DFT results

SCAN+rVV10 run on Co3Cu3Ni2 [No. 10] finished: density of electronic states g(E) within roughly 0.4 eV on either side of the Fermi level = 0.685 states/eV per atom, spin polarisation near the Fermi level = -57.36 %, largest local spin magnetic moment μ_spin = 1.954 μB
r2SCAN run on ordered W0.2Mo0.8Rh [No. 123] finished: density of electronic states g(E) within roughly 0.4 eV on either side of the Fermi level = 0.584 states/eV per atom
HISS run on IrRh2Pt [No. 123], Au substitutional on Rh, 1 in 16 finished: density of electronic states g(E) within roughly 0.4 eV on either side of the Fermi level = 0.757 states/eV per atom
PBEsol run on Ca3Cu2Mn2As4 [No. 164], Bi substitutional on As (3-fold site), 1 in 12 finished: density of electronic states g(E) within roughly 0.4 eV on either side of the Fermi level = 0.318 states/eV per atom, cell spin magnetic moment = 0.060 μB, largest local spin magnetic moment μ_spin = 3.476 μB
HSE06 run on WCrMn4 [No. 216], Cu substitutional on Cr, 1 in 4 (remark: doubtful: the cells may be in different spin or electronic states, so their differences needn't come from the stated change) finished: density of electronic states g(E) within roughly 0.4 eV on either side of the Fermi level = 0.325 states/eV per atom
r2SCAN+rVV10 run on FePt6Ni5 [No. 65] finished: density of electronic states g(E) within roughly 0.4 eV on either side of the Fermi level = 0.874 states/eV per atom, spin polarisation near the Fermi level = -57.03 %, largest local spin magnetic moment μ_spin = 3.427 μB
PBEsol run on IrCo5 [Cm], neutral Co vacancy (site 1 of 5), 36-atom cell finished: density of electronic states g(E) within roughly 0.4 eV on either side of the Fermi level = 1.167 states/eV per atom, spin polarisation near the Fermi level = -23.61 %, cell spin magnetic moment = 47.8 μB, largest local spin magnetic moment μ_spin = 1.786 μB
vdW-DF3-opt2 run on NbSn5 [No. 51], Ta substitutional on Nb, 1 in 4 finished: density of electronic states g(E) within roughly 0.4 eV on either side of the Fermi level = 0.487 states/eV per atom